DFT results

crystal; system; functional; remark; result
a-In-Zn-O (cation ratio In:Zn = 5:1); "O atom (bonded to 4 In; 3.92 Å from the defect) at interstitial H (charge -1; as a hydroxyl; nearest metals Zn at 2.5 Å, In at 2.6 Å, In at 2.6 Å, In at 2.7 Å and In at 3.1 Å)"; HSE06 on r²SCAN geometries; "such values missed their lab check; a learned potential made the glass; it may ionize in a larger cell; metals trap two of the electrons, and in HSE06 such forms are almost never as stable as charge +1; includes a lasting rearrangement of the glass"; nuclear quadrupole coupling constant C_Q of ¹⁷O 2.78 MHz
amorphous In-Ga-Zn oxide (In:Ga:Zn = 2:1:3); "O atom (neighbours Zn at 1.98 Å (which has 3 O), In at 2.09 Å (5 O), In at 2.18 Å (6 O), In at 2.18 Å (4 O); 2.59 Å from the defect) at an O vacancy holding one H (charge +1; as H on metal; the missing O was bonded to 2 In and 2 Zn; nearest metals Zn at 1.8 Å, In at 2.0 Å, In at 2.5 Å, Zn at 2.7 Å and In at 3.5 Å)"; r²SCAN; "such values missed their lab check; a learned potential made the glass"; "nuclear quadrupole coupling constant C_Q of ¹⁷O -1.56 MHz; quadrupolar asymmetry parameter η_Q 0.50"
amorphous 2:3:1 indium-gallium-zinc oxide; O atom (bonded to 1 In and 2 Ga at 1.84 to 2.07 Å), pristine, quenched model 6; HSE06 on r²SCAN geometries; "such values missed their lab check; a learned potential made the glass"; nuclear quadrupole coupling constant C_Q of ¹⁷O 5.57 MHz
amorphous 1:2:1 indium-gallium-zinc oxide; "O atom (bonded to 1 Ga and 3 Zn; 2.47 Å from the defect) at interstitial H (charge -1; as H on metal; nearest metals Zn at 1.7 Å, Ga at 1.9 Å, Zn at 2.4 Å, Ga at 2.5 Å and In at 3.4 Å)"; r²SCAN; "such values missed their lab check; a learned potential made the glass; usually not the lowest form at this charge; the sign means little, as η is near 1"; "nuclear quadrupole coupling constant C_Q of ¹⁷O -1.86 MHz; quadrupolar asymmetry parameter η_Q 0.92"
amorphous In-Ga-Zn oxide (In:Ga:Zn = 4:1:1); "O atom (bonded to 1 In, 1 Ga and 1 Zn; 2.80 Å from the defect) at an O vacancy holding two H (charge 0; as two H on metals; the missing O was bonded to 3 In; nearest metals In at 2.1 Å, In at 2.2 Å, In at 2.2 Å, In at 3.0 Å and In at 3.4 Å)"; LAK on r²SCAN geometries; "such values missed their lab check; a learned potential made the glass"; nuclear quadrupole coupling constant C_Q of ¹⁷O 4.19 MHz
a-In-Ga-O (cation ratio In:Ga = 1:1); O atom (bonded to 1 In and 3 Ga at 1.93 to 2.25 Å), pristine, quenched model 6; r²SCAN; "such values missed their lab check; a learned potential made the glass"; "nuclear quadrupole coupling constant C_Q of ¹⁷O -2.99 MHz; quadrupolar asymmetry parameter η_Q 0.13"
a-In-Zn-O (cation ratio In:Zn = 2:1); "O atom (bonded to 3 In and 1 Zn; 3.05 Å from the defect) at an O vacancy holding one H (charge -1; as H on metal; the missing O was bonded to 3 In; nearest metals In at 1.7 Å, In at 1.9 Å, In at 2.2 Å, In at 3.3 Å and In at 3.7 Å)"; LAK on r²SCAN geometries; "such values missed their lab check; a learned potential made the glass; it may ionize in a larger cell; metals trap two of the electrons, and in HSE06 such forms are almost never as stable as charge +1; the sign means little, as η is near 1"; nuclear quadrupole coupling constant C_Q of ¹⁷O 0.88 MHz
a-Ga-Zn-O (cation ratio Ga:Zn = 5:1); "O atom (bonded to 2 Ga and 1 Zn; 3.67 Å from the defect) at an O vacancy (charge +2; the missing O was bonded to 2 Ga and 1 Zn; nearest metals Zn at 2.1 Å, Ga at 2.4 Å, Ga at 2.6 Å, Ga at 2.9 Å and Ga at 3.2 Å)"; r²SCAN; "such values missed their lab check; a learned potential made the glass"; "nuclear quadrupole coupling constant C_Q of ¹⁷O -4.43 MHz; quadrupolar asymmetry parameter η_Q 0.78"
amorphous 2:1:1 indium-gallium-zinc oxide; "O atom (bonded to 1 In, 1 Ga and 2 Zn; 2.92 Å from the defect) at an O vacancy (charge 0; the missing O was bonded to 3 In and 1 Zn; nearest metals In at 1.8 Å, Zn at 2.1 Å, In at 2.3 Å, In at 2.3 Å and Ga at 3.3 Å)"; r²SCAN; "such values missed their lab check; a learned potential made the glass; the sign means little, as η is near 1"; "nuclear quadrupole coupling constant C_Q of ¹⁷O 2.63 MHz; quadrupolar asymmetry parameter η_Q 0.99"
a-In-Ga-O (cation ratio In:Ga = 1:2); "O atom (bonded to 2 In and 1 Ga; 3.36 Å from the defect) at an O vacancy (charge 0; the missing O was bonded to 3 In and 1 Ga; nearest metals In at 1.7 Å, Ga at 2.1 Å, In at 2.3 Å, In at 2.4 Å and Ga at 3.0 Å)"; HSE06 on r²SCAN geometries; "such values missed their lab check; a learned potential made the glass"; nuclear quadrupole coupling constant C_Q of ¹⁷O 3.54 MHz
amorphous In-Ga-Zn oxide (In:Ga:Zn = 1:3:2); O atom (bonded to 1 In, 2 Ga and 1 Zn at 1.93 to 2.16 Å), defect-free, quenched sample 6; HSE06 on r²SCAN geometries; "such values missed their lab check; a learned potential made the glass"; nuclear quadrupole coupling constant C_Q of ¹⁷O -2.55 MHz
amorphous InGaZnO4; "O atom (bonded to 1 In, 2 Ga and 1 Zn; 3.53 Å from the defect) at an O vacancy with one H 3.5 Å away (charge -1; as H on metal; the missing O was bonded to 3 In and 1 Ga; the metals nearest to the vacant site are In at 1.6 Å, In at 1.8 Å, In at 2.2 Å, Zn at 3.5 Å and Ga at 3.6 Å)"; LAK on r²SCAN geometries; "such values missed their lab check; a learned potential made the glass; metals trap two of the electrons, and in HSE06 such forms are almost never as stable as charge +1"; nuclear quadrupole coupling constant C_Q of ¹⁷O -2.35 MHz
amorphous In-Ga oxide (In:Ga = 2:1); "O atom (bonded to 2 In and 2 Ga; to 1 In and 2 Ga without the defect; 2.55 Å from the defect) at an O vacancy holding two H (charge 0; as two H on metals; the missing O was bonded to 2 In and 2 Ga; nearest metals Ga at 2.0 Å, Ga at 2.0 Å, In at 2.6 Å, In at 2.6 Å and Ga at 3.5 Å)"; HSE06 on r²SCAN geometries; "such values missed their lab check; a learned potential made the glass"; nuclear quadrupole coupling constant C_Q of ¹⁷O 2.28 MHz
amorphous In-Zn oxide (In:Zn = 1:3); "O atom (bonded to 1 In and 3 Zn; 3.43 Å from the defect) at interstitial H (charge -1; as a hydroxyl; nearest metals In at 2.4 Å, In at 2.5 Å, Zn at 2.6 Å, Zn at 2.8 Å and In at 3.0 Å)"; r²SCAN; "such values missed their lab check; a learned potential made the glass; it may ionize in a larger cell; metals trap two of the electrons, and in HSE06 such forms are almost never as stable as charge +1"; "nuclear quadrupole coupling constant C_Q of ¹⁷O 1.27 MHz; quadrupolar asymmetry parameter η_Q 0.31"
a-Ga-Zn-O (cation ratio Ga:Zn = 1:1); "O atom (bonded to 2 Ga and 1 Zn; 2.04 Å from the defect) at an O vacancy (charge 0; the missing O was bonded to 2 Ga and 2 Zn; nearest metals Ga at 1.2 Å, Ga at 1.6 Å, Zn at 2.4 Å, Zn at 2.4 Å and Zn at 3.4 Å)"; LAK on r²SCAN geometries; "such values missed their lab check; a learned potential made the glass"; nuclear quadrupole coupling constant C_Q of ¹⁷O 5.09 MHz
a-In-Zn-O (cation ratio In:Zn = 1:1); "O atom (bonded to 4 Zn; 3.19 Å from the defect) at an O vacancy holding one H (charge +1; as H on metal; the missing O was bonded to 1 In and 2 Zn; nearest metals Zn at 1.7 Å, Zn at 1.9 Å, In at 2.2 Å, Zn at 3.3 Å and Zn at 3.5 Å)"; LAK on r²SCAN geometries; "such values missed their lab check; a learned potential made the glass"; nuclear quadrupole coupling constant C_Q of ¹⁷O -2.30 MHz